[r2SCAN+rVV10] MnH₂S₂ (C2/m, monoclinic): m*_DOS,h = 1.7 mₑ, NV (300 K) = 5.6e+19 cm^-3, energy offset ΔE to the next same-spin valence band = 0.02 eV
[r2SCAN+rVV10] TlNbOCl4 (C2): m*_DOS,h = 1.0 mₑ, NV (300 K) = 2.6e+19 cm^-3, energy offset between the first and second valence bands = 0.71 eV
[r2SCAN+rVV10] Pd₂Te₃ (Pmmn, orthorhombic): m*_DOS,h = 1.3 mₑ, NV (300 K) = 3.7e+19 cm^-3, energy offset between the first and second valence bands = 0.02 eV
[r2SCAN+rVV10] CrPSe₂S₂ (C2/m, monoclinic): m*_DOS,h = 1.6 mₑ, NV (300 K) = 4.8e+19 cm^-3, energy offset ΔE to the next same-spin valence band = 0.07 eV
[r2SCAN+U+rVV10] MnGeO₂ (P2₁, monoclinic): m*_DOS,h = 2.8 mₑ, NV (300 K) = 1.2e+20 cm^-3, energy offset ΔE to the next same-spin valence band = 0.00 eV
[r2SCAN+rVV10] Ca₂ICl₃ (C2/m, monoclinic): m*_DOS,h = 5.0 mₑ, NV (300 K) = 2.8e+20 cm^-3, energy offset between the first and second valence bands = 0.01 eV
[r2SCAN+rVV10] RbMo₂O₂F₉ (P2/c, monoclinic): m*_DOS,h = 22 mₑ, NV (300 K) = 2.5e+21 cm^-3, energy offset between the first and second valence bands = 0.00 eV
[r2SCAN+rVV10] BiRhBr₆ (C2, monoclinic): m*_DOS,h = 2.5 mₑ, NV (300 K) = 1e+20 cm^-3, energy offset between the first and second valence bands = 0.42 eV
[r2SCAN+rVV10] ZrSe₃ (P2₁/m, monoclinic): m*_DOS,h = 1.6 mₑ, NV (300 K) = 5.1e+19 cm^-3, energy offset between the first and second valence bands = 0.02 eV
[r2SCAN+rVV10] NaAg₂RhCl₈ (P-1, triclinic): m*_DOS,h = 4.3 mₑ, NV (300 K) = 2.2e+20 cm^-3, energy offset ΔE to the next same-spin valence band = 0.10 eV
[r2SCAN+rVV10] RhPoCl (C2/m, monoclinic): m*_DOS,h = 2.4 mₑ, NV (300 K) = 9.1e+19 cm^-3, energy offset between the first and second valence bands = 0.39 eV
[r2SCAN+rVV10] Tl₂ReBr₂F₄ (C2/m, monoclinic): m*_DOS,h = 20 mₑ, NV (300 K) = 2.3e+21 cm^-3, energy offset ΔE to the next same-spin valence band = 0.23 eV
[r2SCAN+rVV10] PtSeBr₂ (P-1, triclinic): m*_DOS,h = 3.3 mₑ, NV (300 K) = 1.5e+20 cm^-3, energy offset between the first and second valence bands = 0.01 eV
[r2SCAN+U+rVV10] Pb₂MnO₂Cl₂ (C2/m, monoclinic): m*_DOS,h = 5.1 mₑ, NV (300 K) = 2.9e+20 cm^-3, energy offset ΔE to the next same-spin valence band = 0.63 eV
[r2SCAN+rVV10] LiClF (P-1, triclinic): m*_DOS,h = 16 mₑ, NV (300 K) = 1.5e+21 cm^-3, energy offset between the first and second valence bands = 0.10 eV
[r2SCAN+rVV10] Be₂(BO₃)(OH)·H₂O (Cc, monoclinic): m*_DOS,h = 8.8 mₑ, NV (300 K) = 6.6e+20 cm^-3, energy offset between the first and second valence bands = 0.00 eV